DFT results

Q: What does r2SCAN give for Rb3AcPu2O9 (P-3m1, no. 164)?
A: The nearest neighbours (Pu–O) is 2.01 Å, the nearest neighbours (Ac–O) is 2.46 Å and the nearest neighbours (Rb–O) is 3.07 Å.

Q: What does r2SCAN+U give for La4Co3FeO12 (P-1, no. 2)?
A: The nearest neighbours (Co–O) is 1.91 Å, the nearest neighbours (Fe–O) is 1.97 Å and the nearest neighbours (La–O) is 2.39 Å.

Q: What does r2SCAN give for Zr4SnC2S (P-6m2, no. 187)?
A: The nearest neighbours (Zr–C) is 2.32 Å, the nearest neighbours (Zr–S) is 2.68 Å and the nearest neighbours (Zr–Sn) is 3.11 Å.

Q: What does r2SCAN give for UNi2As2 (P4/nmm, no. 129)?
A: The nearest neighbours (Ni–As) is 2.33 Å and the nearest neighbours (U–Ni) is 3.09 Å.

Task: estimate the r2SCAN+rVV10 result for K4LaNp3Te8 (R-3m, no. 166).
Answer: nearest neighbours (Np–Te) 3.18 Å, nearest neighbours (La–Te) 3.22 Å and nearest neighbours (K–Te) 3.48 Å

Q: What does r2SCAN give for Cs2Tl2PtO6 (C2/m, no. 12)?
A: The nearest neighbours (Pt–O) is 2.02 Å, the nearest neighbours (Tl–O) is 2.33 Å and the nearest neighbours (Cs–O) is 2.97 Å.

Q: What does r2SCAN give for YZrAs (P4/nmm, no. 129)?
A: The nearest neighbours (Zr–As) is 2.90 Å and the nearest neighbours (Y–As) is 3.02 Å.

Q: What does r2SCAN give for Li2HfTiRh2Ge2 (P-4m2, no. 115)?
A: The nearest neighbours (Li–Ge) is 2.59 Å, the nearest neighbours (Li–Ti) is 2.59 Å, the nearest neighbours (Rh–Ge) is 2.61 Å, the nearest neighbours (Ti–Rh) is 2.61 Å and the nearest neighbours (Hf–Rh) is 2.67 Å.

Task: estimate the r2SCAN+U result for AgCuF5 (P-1, no. 2).
Answer: nearest neighbours (Cu–F) 1.87 Å and nearest neighbours (Ag–F) 1.92 Å

Q: What does r2SCAN give for Y6PtSe2S3 (C2/m, no. 12)?
A: The nearest neighbours (Y–S) is 2.75 Å, the nearest neighbours (Y–Pt) is 2.78 Å and the nearest neighbours (Y–Se) is 2.88 Å.

Q: What does r2SCAN+U give for Ag4CuPd3O8 (C2/m, no. 12)?
A: The nearest neighbours (Pd–O) is 1.98 Å, the nearest neighbours (Ag–O) is 1.99 Å and the nearest neighbours (Cu–O) is 2.01 Å.

Task: estimate the r2SCAN result for CaTiSb(PO4)3 (R3c, no. 161).
Answer: nearest neighbours (P–O) 1.51 Å, nearest neighbours (Ti–O) 1.89 Å, nearest neighbours (Sb–O) 1.97 Å and nearest neighbours (Ca–O) 2.39 Å

Task: estimate the r2SCAN+rVV10 result for AgPb2BrCl4 (C2/m, no. 12).
Answer: nearest neighbours (Ag–Cl) 2.75 Å, nearest neighbours (Pb–Cl) 2.87 Å and nearest neighbours (Pb–Br) 3.13 Å

Q: What does r2SCAN give for NiPd2As2 (Ibam, no. 72)?
A: The nearest neighbours (Ni–As) is 2.35 Å and the nearest neighbours (Pd–As) is 2.51 Å.

Task: estimate the r2SCAN result for ThTl (Pbcm, no. 57).
Answer: nearest neighbours (Th–Tl) 3.15 Å, nearest neighbours (Tl–Tl) 3.18 Å and nearest neighbours (Th–Th) 3.29 Å

Q: What does r2SCAN give for Hf4Zn3Ga (Pmmm, no. 47)?
A: The nearest neighbours (Hf–Zn) is 2.84 Å and the nearest neighbours (Hf–Ga) is 2.87 Å.

Q: What does r2SCAN give for Ba2SnGe2 (Cmmm)?
A: The nearest neighbours (Ge–Ge) is 2.54 Å, the nearest neighbours (Sn–Ge) is 3.08 Å and the nearest neighbours (Ba–Ge) is 3.45 Å.

Task: estimate the r2SCAN result for NbNiRhIr (Pmmm, no. 47).
Answer: nearest neighbours (Nb–Ir) 2.68 Å and nearest neighbours (Ni–Rh) 2.68 Å

Task: estimate the r2SCAN+U result for Li4Mn2Ti3V3O16 (P1).
Answer: nearest neighbours (V–O) 1.74 Å, nearest neighbours (Li–O) 1.79 Å, nearest neighbours (Ti–O) 1.81 Å and nearest neighbours (Mn–O) 2.09 Å

Task: estimate the r2SCAN result for Sc2ZnIn2 (Amm2, no. 38).
Answer: nearest neighbours (Zn–In) 2.65 Å, nearest neighbours (Sc–Zn) 3.00 Å and nearest neighbours (Sc–In) 3.06 Å

Q: What does r2SCAN+rVV10 give for Tl5AgI6 (C2/m, no. 12)?
A: The nearest neighbours (Ag–I) is 3.03 Å and the nearest neighbours (Tl–I) is 3.41 Å.

Q: What does r2SCAN give for Sc4HfZr3 (C2/m, no. 12)?
A: The nearest neighbours (Sc–Hf) is 3.19 Å and the nearest neighbours (Sc–Zr) is 3.19 Å.

Q: What does r2SCAN+rVV10 give for K4La3ScS8 (R-3m, no. 166)?
A: The nearest neighbours (Sc–S) is 2.69 Å, the nearest neighbours (La–S) is 2.87 Å and the nearest neighbours (K–S) is 3.17 Å.

Task: estimate the r2SCAN result for Hf3ZrC2S2 (P3m1, no. 156).
Answer: nearest neighbours (Hf–C) 2.27 Å, nearest neighbours (Zr–C) 2.33 Å and nearest neighbours (Hf–S) 2.65 Å

Task: estimate the r2SCAN+rVV10 result for C13H23BrO (P21).
Answer: nearest neighbours (H–O) 0.97 Å, nearest neighbours (C–H) 1.09 Å, nearest neighbours (C–O) 1.43 Å, nearest neighbours (C–C) 1.51 Å and nearest neighbours (C–Br) 2.02 Å

Task: estimate the r2SCAN result for NbRh6Sn (P4/mmm, no. 123).
Answer: nearest neighbours (Nb–Rh) 2.71 Å, nearest neighbours (Rh–Rh) 2.71 Å and nearest neighbours (Rh–Sn) 2.76 Å

Q: What does r2SCAN give for Mg2Al3Si2 (C2/m, no. 12)?
A: The nearest neighbours (Si–Si) is 2.33 Å, the nearest neighbours (Al–Si) is 2.56 Å and the nearest neighbours (Mg–Si) is 2.70 Å.

Q: What does r2SCAN give for LaAgSn (Pnma)?
A: The nearest neighbours (Ag–Sn) is 2.81 Å and the nearest neighbours (La–Ag) is 3.31 Å.

Q: What does r2SCAN give for Sc3Fe8Zn (R3m)?
A: The nearest neighbours (Fe–Fe) is 2.44 Å, the nearest neighbours (Sc–Fe) is 2.83 Å and the nearest neighbours (Fe–Zn) is 2.86 Å.

Q: What does r2SCAN+rVV10 give for BaCeSe4 (C2/m)?
A: The nearest neighbours (Se–Se) is 2.37 Å, the nearest neighbours (Ce–Se) is 2.95 Å and the nearest neighbours (Ba–Se) is 3.20 Å.

Q: What does r2SCAN give for Ba2CeRhO6 (Fm-3m, no. 225)?
A: The nearest neighbours (Rh–O) is 1.99 Å, the nearest neighbours (Ce–O) is 2.21 Å and the nearest neighbours (Ba–O) is 2.97 Å.

Task: estimate the r2SCAN result for TaIr3 (P6_3/mmc, no. 194).
Answer: nearest neighbours (Ir–Ir) 2.73 Å and nearest neighbours (Ta–Ir) 2.76 Å